Simulation summary

a-SiO₂ on a-InGaZnO₄, In atom (bonded to 4 O at 2.12 to 2.18 Å and 1 N at 2.14 Å; bonded to the added N; 0.9 Å into the amorphous InGaZnO4 from the interface) at an O vacancy with added NH (charge 0; 1.6 Å into the amorphous InGaZnO4 from the interface) in a stack | r²SCAN ΔSCF on HSE06 geometries (remark: atoms' shifts narrowly missed their lab check; one small model of the interface) | ΔBE(In 3d) vs. the interior mean of defect-free amorphous InGaZnO₄: 0.76 eV
amorphous In-Ga-Zn oxide (In:Ga:Zn = 2:3:1), Ga atom (bonded to 5 O; 2.51 Å from the defect) at an O vacancy holding two H (charge +2; as one H on metal and a hydroxyl; the missing O was bonded to 2 In and 2 Ga; nearest metals Ga at 1.9 Å, Ga at 2.4 Å, In at 2.5 Å, In at 3.0 Å and In at 3.4 Å) | r2SCAN meta-GGA (remark: not checked against measurements; a learned potential made the glass; without the cell's charged background, about 0.2 eV higher per unit of positive charge; with the core hole its sign may differ) | Ga 1s binding energy shift in the initial-state approximation, relative to the Ga mean in the pristine film: 0.15 eV | change in the atom's initial-state Ga 1s binding energy on introducing the defect: 0.34 eV
wurtzite GaN, pair made of a lithium-for-gallium substitution and a fluorine-for-nitrogen substitution (Li_Ga–F_N), charge 0, Cs symmetry, local vibrational mode: the highest of 6, mostly of atoms other than the defect's Li and F | RPBE at r²SCAN's lattice (remark: may lie within the host's longitudinal optical band) | harmonic frequency calculated in the 72-atom host supercell with one k-point: 749 cm⁻¹
hydroxylated (1̄11) surface of monoclinic ZrO₂ with 4.5 bridging OH groups per nm², F atom (bonded to C; accepting an H bond from O; one of 3 alike) of intact adsorbed hexafluorobutadiene, θ = 0.75 nm⁻² | r²SCAN ΔSCF on r²SCAN+rVV10 geometries (remark: not checked against measurements; less sure, as electrons probably drifted into a level that the hole pulls down) | F 1s CLS relative to gas-phase C₄F₆ (F bonded to C, averaged over 3 atoms): -2.60 eV | fluorine 1s shift, final-state (screening) part, relative to F bonded to C in gaseous C₄F₆, averaged over 3 such atoms: -1.64 eV
wurtzite Al₀.₆₇Sc₀.₃₃N(0001) film sandwiched between two Pt(111) electrodes under short-circuit boundary conditions, 8-cation-plane film, zigzag-chain ordered alloy, fcc Pt electrodes strained in-plane to match the film, sharp interfaces, single domain, Ta monolayer in place of the interfacial Pt plane of the top electrode, P directed toward the top interface | PBEsol with a finer k-mesh on r²SCAN+rVV10 geometries (remark: the same calculation in HSE06 missed its lab check; an electrode reconstructed) | φ_Bn at the interface where P points from the electrode into the film: 1.56 eV | electron Schottky barrier height with polarization pointing toward the interface: 1.50 eV | depth of the valence-band maximum below the electrode Fermi level (P away from the interface): 1.25 eV | hole barrier height for polarization directed toward the interface: 1.31 eV
hydroxylated (101) face of α-cristobalite SiO₂ with 4.9 OH nm⁻² present as single silanols, band of the C-H stretch of CH bonded to two C and Ru (the higher in wavenumber of 2 such; one mode per cell) at the reacting site after the step Ru(chd)(CO)3 → Ru(chd)(CO)2* + CO (chd = 1,3-cyclohexadiene), computational cell 1.6 nm² in area | DFT (PBEsol) (remark: such values missed their lab check in r2SCAN+rVV10; the product may have lower forms) | vibrational frequency in the harmonic approximation: 3107 cm⁻¹
hexagonal La₂O₃ [P3̄m1], pair made of an oxygen self-interstitial and an oxygen self-interstitial (Oᵢ–Oᵢ), charge state -2, 6-fold coordinated O site, C1 symmetry | RPBE at r²SCAN's lattice | shortest O–O bond length at the defect (70-site supercell, single k-point): 1.471 Å | mean distance from O to 3 La neighbours for the defect's O nearest to La, 70-site cell, one k-point: 2.586 Å
amorphous In-Ga-Zn-O (In:Ga:Zn = 5:1:6), O atom (bonded to 3 In and 1 Zn; 3.97 Å from the defect) at interstitial H (charge -1; as H on metal; nearest metals Zn at 1.6 Å, Zn at 1.7 Å, In at 3.1 Å, In at 3.4 Å and Zn at 3.4 Å) | r2SCAN meta-GGA (remark: not checked against measurements; a learned potential made the glass; usually not the lowest form at this charge; includes a lasting rearrangement of the glass; without the cell's charged background, about 0.2 eV higher per unit of positive charge; with the core hole its sign may differ) | O 1s binding energy shift in the initial-state approximation, relative to the O mean in the pristine film: 0.05 eV | change in the atom's initial-state O 1s binding energy on introducing the defect: 0.02 eV